Computed values

Calculations on Pb2Sn4ZnHgSe8 in C2/m with HSE06 yield a calculated band gap of 0.00 eV.
With PBEsol, we obtain for a Se dopant on a N site (SeN) in tetragonal BHf₅N₄ in I4/m, No. 87 (1 in 12) a density of states within about 0.4 eV of the Fermi level of 0.269 states/eV per atom.
Calculations on AgIn3P2Te2 in P-4m2 with PET-MAD-S 1.6 (machine-learned potential) yield a formation energy of -0.36 eV/atom.
Calculations on BaSrPdAl in R3m with HSE03 yield a density of states within about 0.2 eV of the Fermi level of 0.847 states/eV per atom and a mean Fermi velocity of 3.652 10⁵ m/s.
Calculations on a neutral Te-on-Mg antisite defect (TeMg) in rhombohedral Ga₂MgTe₄ in R3̄m, No. 166 (28-atom cell, from the pure elements) with LDA (remark: doubtful: it includes the strain energy of another functional's geometry) yield a formation energy of 2.56 eV.
Calculations on orthorhombic Pt₄Si₄Zr₃ in Immm, No. 71 with r2SCAN yield an elastic Debye temperature of 393.8 K.
With PET-OMAD-S+D3(BJ) (machine-learned potential), we obtain for trigonal As₃Ca₃Mg₆P₂Sb in P31m, No. 157 a volume of 22.0 Å³/atom.
With r2SCAN+SOC, we obtain for a neutral Ge-on-Au antisite (site 4 of 7) in Au14CuGe in Amm2 (32-atom cell) a density of states within about 0.4 eV of the Fermi level of 0.321 states/eV per atom.
With r2SCAN, we obtain for SrRhIrGe2 in I-4m2 a lattice constant a of 4.194 Å and a lattice constant c of 10.85 Å.
With HSE03, we obtain for the (100) facet of tetragonal ordered Hf₀.₅Ti₀.₅B₂ in I4̄m2, No. 119 (6.4 Å film) a calculated band gap of 0.00 eV.
Calculations on a Mn dopant on a Ge site (MnGe) in thortveitite-type Ge₂In₂O₇ in C2/m, No. 12 (1 in 6) with mTASK yield a net spin moment of the cell of 3 μB and a largest spin moment on one atom of 2.980 μB.
Calculations on the neutral H self-interstitial (Hᵢ) in antarcticite (CaCl₂H₁₂O₆) (42-atom cell) with LC-ωPBE (remark: doubtful: the cell's symmetry or starting geometry may have kept it from a lower structure) yield a calculated widest gap near the Fermi level of 7.691 eV, a calculated gap between filled and empty levels of 0.000 eV, a net spin moment of the cell of 0.250 μB and a largest spin moment on one atom of 0.006 μB.